{"compound": "InGaZnO4", "space_group": "P2/m", "system": "vacancy of Ga, Ga and Zn ordered in rows, charge 0, spin 1/2, about C1 symmetry, nucleus: In with 6 O at 2.15 to 2.22 Å, 3.88 Å from the atom with the most spin", "method": "DD-PBE0 on HSE06 geometries", "remark": "the state is in doubt", "¹¹⁵In nuclear quadrupole coupling constant [MHz]": 191, "∫(ρ↑ − ρ↓) dV over the atom's Voronoi cell [electrons]": 0.000}
{"compound": "bixbyite diindium trioxide", "space_group": "Ia-3, cubic", "system": "O vacancy, charge +1, spin 1/2, about C1 symmetry, nucleus: In with 5 O at 2.10 to 2.18 Å, 4.12 Å from the atom with the most spin", "method": "DFT-HSE06", "remark": "probably depends on the cell's size", "¹¹⁵In nuclear quadrupole coupling constant [MHz]": 310, "electric field gradient asymmetry parameter": 0.13, "∫(ρ↑ − ρ↓) dV over the atom's Voronoi cell [electrons]": 0.067, "local s-channel spin population (PAW-sphere projection) [electrons]": 0.015, "p-projected spin magnetization within the atom's PAW sphere [electrons]": 0.005, "d-orbital spin population in the atom's PAW sphere [electrons]": 0.003}